Calculated properties

OsAgSr2O6 (space group P-1)
functional: r²SCAN
net spin moment (with spin-orbit coupling): 0.94 μB per formula unit

Au2RhY8 (space group C2/m)
functional: r²SCAN
net spin moment (with spin-orbit coupling): 1.13 μB per formula unit

Ta6CrRu5 (space group Cmmm)
functional: r²SCAN
net spin moment (with spin-orbit coupling): 0.82 μB per formula unit

Sn2La4Sb (space group I-42d)
functional: r²SCAN
net spin moment (with spin-orbit coupling): 0.45 μB per formula unit

Ba7Ta2Nb4O21 (space group R-3m)
functional: r²SCAN
net spin moment (with spin-orbit coupling): 0.57 μB per formula unit

Ti4PbS8 (space group R-3m)
functional: r²SCAN
net spin moment (with spin-orbit coupling): 1.04 μB per formula unit

Hf2VFe5B2 (space group P4/mbm)
functional: r²SCAN
net spin moment (with spin-orbit coupling): 0.29 μB per formula unit

Bi10Ba11 (space group I4/mmm)
functional: r2SCAN+rVV10
net spin moment (with spin-orbit coupling): 0.00 μB per formula unit

SnAl3Ni12 (space group P4/mmm)
functional: r²SCAN
net spin moment (with spin-orbit coupling): 2.82 μB per formula unit

La6Ge2Bi (space group Immm)
functional: r²SCAN
net spin moment (with spin-orbit coupling): 2.83 μB per formula unit

Ni9Hf2Sc (space group R-3m)
functional: r²SCAN
net spin moment (with spin-orbit coupling): 0.65 μB per formula unit

Ni15Sb4As (space group P4/mmm)
functional: r²SCAN
net spin moment (with spin-orbit coupling): 1.16 μB per formula unit

BiInBa4 (space group C2/c)
functional: r²SCAN
net spin moment (with spin-orbit coupling): 0.79 μB per formula unit

HfFrCl14 (space group P1)
functional: r2SCAN+rVV10
net spin moment (with spin-orbit coupling): 0.99 μB per formula unit

AlPtNi2 (space group I-4m2)
functional: r²SCAN
net spin moment (with spin-orbit coupling): 0.95 μB per formula unit

Au3MoTi4 (space group P4/mmm)
functional: r²SCAN
net spin moment (with spin-orbit coupling): 2.91 μB per formula unit

V6PbO11 (space group C2/m)
functional: r2SCAN+U
net spin moment (with spin-orbit coupling): 9.99 μB per formula unit

IrCo2La6 (space group P-31m)
functional: r2SCAN+rVV10
net spin moment (with spin-orbit coupling): 0.77 μB per formula unit

Au2Cs5 (space group C2/c)
functional: r²SCAN
net spin moment (with spin-orbit coupling): 0.41 μB per formula unit

Al4AuCo3 (space group P4/mmm)
functional: r²SCAN
net spin moment (with spin-orbit coupling): 2.50 μB per formula unit